First-principles data

We ran MACE-MPA-0 (machine-learned potential) on NbMnGa (space group No. 194) and found that its energy of formation is -0.20 eV/atom.
We ran LDA on W6Cu7 (space group R-3m) (remark: doubtful: it includes the strain energy of another functional's geometry) and found that its energy of formation is 0.23 eV/atom.
When MoCo4Ga3 (space group I4/mmm) is calculated with PET-OMat-S (machine-learned potential), the energy of formation is -0.17 eV/atom.
When COTe (space group No. 160) is calculated with RPA@r²SCAN, the energy of formation is -0.15 eV/atom.
We ran BEEF-vdW on Eu2CuAu3Pb4 (space group No. 21) (remark: doubtful: it includes the strain energy of another functional's geometry) and found that its energy of formation is -0.15 eV/atom.
When SrPdNiZn5 (space group No. 44) is calculated with LDA (remark: doubtful: it includes the strain energy of another functional's geometry), the energy of formation is -0.24 eV/atom.
We ran MACE-MPA-0+D3(BJ) (machine-learned potential) on CaZn7O8 (space group P3m1) and found that its energy of formation is -1.75 eV/atom.
We ran RPA@PBEsol on Co5CuP (space group No. 123) (remark: doubtful: it includes the strain energy of another functional's geometry) and found that its energy of formation is 0.01 eV/atom.
We ran vdW-DF-C09 on BaPbAl4Se4Te4 (space group C222) and found that its energy of formation is -0.86 eV/atom.
We ran MACE-MPA-0+D3(BJ) (machine-learned potential) on Cd2SO4 (space group No. 13) (remark: doubtful) and found that its energy of formation is -1.37 eV/atom.
When Zr3SeTe5 (space group No. 156) is calculated with r²SCAN+D3(BJ), the energy of formation is -1.14 eV/atom.
When Pb2MgS3 (space group No. 139) is calculated with HSE06 (remark: doubtful: it includes the strain energy of another functional's geometry), the energy of formation is -0.84 eV/atom.
When TlAuCdS2 (space group No. 13) is calculated with LDA, the energy of formation is -0.36 eV/atom.
We ran TM on Ti6MoSb2 (space group No. 189) (remark: doubtful: it includes the strain energy of another functional's geometry) and found that its energy of formation is -0.33 eV/atom.
We ran r²SCAN-L on PdNi6Sn4 (space group No. 156) (remark: doubtful: it includes the strain energy of another functional's geometry) and found that its energy of formation is -0.11 eV/atom.
We ran optPBE-vdW on CoNi2Ge4 (space group No. 12) (remark: doubtful: it includes the strain energy of another functional's geometry) and found that its energy of formation is -0.13 eV/atom.